First-principles data

1. adsorbed CH3Br on the Mo–Si-terminated t-MoSi2(110) surface (t = tetragonal): r2SCAN+rVV10//rev-vdW-DF2 (remark: the same calculation in rev-vdW-DF2 missed its lab check on binding energies) harmonic free energy of adsorption at 10 Pa (200 °C) 0.25 eV, harmonic free energy of adsorption at 10 Pa (300 °C) 0.47 eV, harmonic free energy of adsorption at 10 Pa (400 °C) 0.68 eV
2. ordered Hf0.5Zr0.5O2 (Pc), C(O)-Ti(Hf) associate, polar orthorhombic polymorph, (001) planes occupied alternately by hafnium and zirconium, defect of net charge +2 at the oxygen position 2.04 to 2.13 Å from 2 Hf and 2.17 Å from 1 Zr: r2SCAN (remark: such values missed their lab check, which had only other elements) initial-state Hf 4f binding-energy shift from the perfect crystal (one atom 2.8 Å from the defect's centre) 0.03 eV, initial-state Zr 3d binding-energy shift from the perfect crystal (one atom 3.0 Å from the defect's centre) 0.43 eV, initial-state Zr 3d binding-energy shift from the perfect crystal (one atom 3.2 Å from the defect's centre) 0.44 eV, initial-state Zr 3d binding-energy shift from the perfect crystal (one atom 3.7 Å from the defect's centre) 0.47 eV
3. ferroelectric orthorhombic hafnium(IV) oxide, Si(Hf)-Zr(Hf) associate, charge +1, spin 1/2, about C1 symmetry, nucleus: Hf with 7 O at 2.01 to 2.48 Å, 2.48 Å from the atom with the most spin: r2SCAN on HSE06 geometries (remark: the electron may be partly the host's own; the isotropic part lacks core polarization) isotropic ¹⁷⁷Hf hyperfine coupling a -3.95 MHz, axial ¹⁷⁷Hf hyperfine coupling b (A∥ = a + 2b) 0.10 MHz
4. near-surface F out-diffusion in Ru(0001), the most weakly bound atom of an adsorbed layer of 5.2 F atoms/nm² (3 per cell), with the others left on the surface, from its most stable site 2.15 to 4.3 Å deep to that on the surface: RPBE on rescaled rev-vdW-DF2 geometries (remark: not checked against measurements; metastable, as a structure with a displaced host atom lies lower; the saddle leads to a state with a displaced host atom; the saddle leads to a state with another adatom moved; not the effective barrier, as the route passes a lower minimum that would trap the atom) energy of the saddle point relative to the starting site (without zero-point energy) 1.27 eV
5. hydroxylated (101) face of α-cristobalite SiO2 with 4.9 OH nm⁻² present as single silanols, band of the umbrella of CH3 bonded to N (mixed with the antisymmetric deformation of CH3 bonded to N; 6 modes per cell) at the reacting site after the step Zr-O-H* + Hf(NMe2)4 → Zr-O-Hf(NMe2)3* + HNMe2 (earlier: ZrCl4 binds at O-H and loses Cl as HCl, then H2O replaces the grafted group's Cl with OH, releasing HCl (three times)), A_cell = 1.6 nm²: r2SCAN+rVV10 (remark: not checked against measurements; the product may have lower forms) infrared intensity (per cell, field normal to the surface) 4.2 km/mol
6. beta-gallium sesquioxide, K(Ga), charge -1, spin 1/2, on the Ga site with 6 O at a mean 2.00 Å, about C1 symmetry, nucleus: Ga with 4 O at 1.83 to 1.85 Å, 2.91 Å from the atom with the most spin: r2SCAN on HSE06 geometries (remark: this charge is never the stable one; the isotropic part lacks core polarization; in a test radical the isotropic part was over 25% off the all-electron value) isotropic ⁶⁹Ga hyperfine coupling a -18.9 MHz, axial ⁶⁹Ga hyperfine coupling b (A∥ = a + 2b) 0.55 MHz
7. fully OH-passivated Si(111) (one group on each first-layer atom), band of the bend of OH bonded to Si (mixed with the motion of the slab's own bonds; Si-O stretch of OH bonded to Si; 9 modes per cell), A_cell = 1.2 nm²: r2SCAN+rVV10 (remark: not checked against measurements; an idealized termination) infrared intensity (per cell, field normal to the surface) 320 km/mol
8. gallium zinc oxide (amorphous, 2 Ga per 1 Zn), O atom (neighbours Ga at 1.82 Å (which has 4 O), Ga at 1.94 Å (4 O), Ga at 1.95 Å (4 O); 1.69 Å from the defect) at an O vacancy (charge +2; the missing O was bonded to 2 Ga and 1 Zn; nearest metals Ga at 1.9 Å, Ga at 2.1 Å, Zn at 2.5 Å, Ga at 3.4 Å and Ga at 3.5 Å): HSE06 on r2SCAN geometries (remark: such values missed their lab check; a learned potential made the glass) quadrupole coupling C_Q of ¹⁷O 7.26 MHz, field-gradient asymmetry η 0.17
9. TiN (Fm-3m), La on Ti's site, rich limits set by the pure elements or spontaneous vacancies, ignoring other compounds: optB86b-vdW on r2SCAN geometries (remark: not checked against measurements) solution energy (Ti-rich, La from bulk La) 3.85 eV, solution energy (N-rich, La from bulk La) 1.34 eV
10. interstitial hydrogen in amorphous indium tungsten zinc oxide (In:W:Zn = 3:1:2), 155-atom supercell, sample 6: DD-PBE0 + transition-state theory with r2SCAN prefactors (remark: a learned potential made the glass; the activation energy is too high, to judge by measurements on In-Ga-Zn oxides) log10 of the defect's diffusivity in cm²/s (charge +1, at 100 °C) -17.1, log10 of the defect's diffusivity in cm²/s (charge +1, at 200 °C) -13.8, log10 of the defect's diffusivity in cm²/s (charge +1, at 300 °C) -11.6, log10 of the defect's diffusivity in cm²/s (charge +1, at 400 °C) -10.1
11. wurtzite ZnO (P63mc), Ir on Zn's site, charge +1, spin 1, about Cs symmetry, nucleus: O with 3 Zn at 1.96 to 1.99 Å and 1 Ir at 2.14 Å, 2.14 Å from the atom with the most spin: r2SCAN on HSE06 geometries (remark: in a test radical the isotropic part was over 25% off the all-electron value) isotropic ¹⁷O hyperfine coupling a -59.8 MHz, axial ¹⁷O hyperfine coupling b (A∥ = a + 2b) -9.22 MHz
12. a-InGaZnO4 slab with a surface OH concentration of 6.9 per nm², reaction O-H* + Si2H6 → O-SiH3* + SiH4 (first ligand exchange), lateral cell size 1.16 nm²: r2SCAN+rVV10 (remark: one patch of a glass that a learned potential made) highest occupied level of the slab (before the step, relative to vacuum) -5.86 eV, lowest unoccupied level of the slab (before the step, relative to vacuum) -3.99 eV, change in the cell's outward dipole (at the transition state, from the surface before the step) -0.19 e Å, Hirshfeld charge of the reacting O atom (at the transition state) -0.21 e
13. amorphous 1:4:1 indium-gallium-zinc oxide, Ga atom (bonded to 5 O at 1.85 to 2.10 Å), non-defective cell, melt-quench realization 4: LAK on r2SCAN geometries (remark: such values missed their lab check; a learned potential made the glass) quadrupole coupling C_Q of ⁷¹Ga -18.5 MHz
14. amorphous 2:1:1 indium-gallium-zinc oxide, O atom (neighbours Ga at 1.86 Å (which has 4 O), Zn at 2.04 Å (5 O), In at 2.18 Å (6 O), In at 2.46 Å (6 O)), defect-free, melt-quenched sample 7, broadened by 1 eV, energy scale aligned to the experimental peak of ZnO: LAK with a full core hole on r2SCAN geometries (remark: such values missed their lab check; a learned potential made the glass) onset of the O K-edge absorption (where the cross-section reaches 0.25 Mb) 531.90 eV, centroid of the O K-edge absorption (over 528 to 548 eV) 538.30 eV, peak energy of the O K-edge absorption (the only peak) 537.7 eV
15. aqueous conversion of [Y(H2PO4)2(H2O)6]⁺ (square antiprismatic, singlet, ligand bound by 2 phosphoryl O, protonated at phosphoryl O ×4) to [Y(H2PO4)2(H2O)5]⁺ (dodecahedral, singlet, ligand bound by 2 phosphoryl O and 1 phosphoryl OH, protonated at coordinated phosphoryl O and phosphoryl O ×3), balanced by liquid water; ligand, in any protonation state: phosphate: LC-ωPBE-D3(BJ)/SMD//B3LYP-D4 with no outer waters (remark: not checked against measurements) standard Gibbs energy change at 25 °C 10.2 kJ/mol
16. metal-ferroelectric-metal stack of (111)-oriented Pca2_1 Hf0.5Zr0.5O2 and Ir(111) electrodes at zero bias, 6 cation planes thick, ordered alloy, fcc Ir strained to fit the film, abrupt single-domain model, polarization counted from cubic fluorite, polarized from bottom to top, with one O vacancy just above cation plane 5 from the bottom (by its place in the cubic fluorite), on a site that is fourfold in the bulk, one per 45 Å², neutral cell: PBEsol with a finer k-mesh on r2SCAN+rVV10 geometries (remark: not checked against measurements) vacancy formation energy (relative to O2 at 0 K, uncorrected) 5.32 eV